| crystal | symmetry | case | functional | remark | result |
|---|---|---|---|---|---|
| monoclinic hafnium oxide | P2$_1$/c | niobium at the hafnium position adjacent to the nitrogen interstitial, charge-state-specific ground-state geometry | r2SCAN meta-GGA | not checked against measurements | ΔV$_{rel}$ (q = +2, E$_F$ = E$_V$) 0.0 Å3; ΔV$_{rel}$ (q = +2, E$_F$ = E$_C$) 1.7 Å3; ∂E^f/∂ε$_{biax}$, (001) plane, tensile ε > 0, q = +2, E$_F$ = VBM -35 meV/%; formation energy change per unit tensile strain under [100] uniaxial stress, q = +2, E$_F$ at the valence band maximum 57 meV/% |
| 4H-silicon carbide | P6$_3$mc | aluminum at the silicon position adjacent to boron at the carbon position, charge-state-specific ground-state geometry | HSE06 hybrid DFT | not checked against measurements | defect relaxation volume for q = 0 8.2 Å3; slope of the defect formation energy versus biaxial strain in the (001) plane (tensile positive) for charge state 0 -166 meV/%; rate of change of the formation energy with uniaxial-stress tensile strain along [100], q = 0, lowest value over orientations -140 meV/%; dE_f/dε for uniaxial stress ∥ [100] (ε > 0 in tension, q = 0, max. over orientations) -28 meV/% |